Computed values

Compound  Space group  System  Theory  Remark  Result
Al3Sc  Pm-3m  free-standing 0.95 nm diameter [110] nanowire, 24 atoms per repeat, as Al18Sc6, 300 K, current along the wire  PBEsol on rescaled r²SCAN geometries  not checked against measurements  ballistic conductance for a Fermi level shift of -0.2 eV 3.80 G₀; ballistic conductance for a Fermi level shift of -0.1 eV 5.77 G₀; ballistic conductance for a Fermi level shift of +0.1 eV 3.48 G₀; ballistic conductance for a Fermi level shift of +0.2 eV 3.99 G₀
hydroxylated α-cristobalite SiO$_{2}$(101) (single silanols, 4.9 OH/nm²)  -  band of the O-H stretch of hydrogen-bonded OH bonded to Si (one mode per cell) at the reacting site after the step O-HfCl3* + NH3 → O-HfCl2(NH2)* + HCl (earlier: HfCl4 binds at O-H and loses Cl as HCl), 1.6 nm² cell  r²SCAN+rVV10  such values missed their lab check in r2SCAN+rVV10; the product may have lower forms; rough for a hydrogen-bonded group  Morse-estimated fundamental ν$_{01}$ 2789 1/cm
amorphous InGaZnO4  -  Zn atom (bonded to 4 O; 3.21 Å from the defect) at interstitial H (charge -1; as a hydroxyl; nearest metals Zn at 2.4 Å, Ga at 2.6 Å, In at 2.6 Å, In at 2.9 Å and Zn at 3.2 Å)  r2SCAN meta-GGA  such values missed their lab check; a learned potential made the glass; it may ionize in a larger cell; metals trap two of the electrons, and in HSE06 such forms are almost never as stable as charge +1; includes a lasting rearrangement of the glass  ⁶⁷Zn quadrupolar coupling constant C_Q 14.9 MHz; asymmetry parameter η of the electric field gradient tensor 0.59
gas-phase dissociation Ge(CH2tBu)Cl3 → Ge(CH2tBu)Cl2 + Cl  -  -  ωB97M-V//ωB97X-D3(BJ)  not checked against measurements  energy required to break the bond at T = 0 K 3.97 eV
initially bare Al(100), after adsorbing 18.9 F per nm²  -  reaction F(g) → F(surface), 1.27 nm² cell  RPBE//r²SCAN+rVV10  r2SCAN+rVV10 missed its lab check; a rebuilt layer, which a real surface needn't reach  cumulative average reaction energy up to this coverage, starting from zero -5.25 eV
corundum (alumina)  -  C–vacancy complex (C$_{Al}$–V$_{Al}$), charge +3, spin 5/2, about C1 symmetry, nucleus: Al with 6 O at 1.91 to 1.93 Å, part of the defect, 3.69 Å from the atom with the most spin  PBEsol on HSE06 geometries  -  ²⁷Al C$_{Q}$ 3.15 MHz; net spin within the atom's Voronoi cell -0.001 electrons
a free-standing (-111) film of 5 cation layers cut from monoclinic (P21/c) HfO2  -  with 3 H2O taken up on each face per 44 Å² cell  one-shot HSE06 on r²SCAN+rVV10 orbitals and geometries  not checked against measurements  energy measured from the monoclinic (P21/c) bulk and a reservoir of free H$_{2}$O at 0 K -17.9 meV per cation
CH$_{3}$CH* dissociation to CH$_{2}$CH* + H* over the hexagonal MoSi$_{2}$(10$\bar{1}$1) surface with Si termination  -  -  r²SCAN+rVV10//rev-vdW-DF2  the same calculation in rev-vdW-DF2 missed its lab check  forward barrier E$_{a}$,fwd, referenced to the adsorbed reactant 0.87 eV